Simulation summary

AlNi, (11-20) thin film, thickness ≈ 8 Å, indexed as {110} in the underlying cubic cell, Ga substituted for the outermost Al by r²SCAN -> density of states within about 0.2 eV of the Fermi level 0.574 states/eV per atom
(11-20)-oriented gamma-MoC surface, slab thickness = 10.2 Å by LDA -> density of states within about 0.2 eV of the Fermi level 0.460 states/eV per atom
(111)-oriented L12 FeNi3 surface [Pm-3m, cubic], slab thickness = 4.0 Å by PBEsol -> density of states within about 0.2 eV of the Fermi level 1.125 states/eV per atom, spin polarisation near the Fermi level -73.06 %, largest spin moment on one atom 2.823 μB
(111)-oriented beta1-Ni3Si surface, slab thickness = 10.0 Å by PBEsol -> density of states within about 0.2 eV of the Fermi level 0.939 states/eV per atom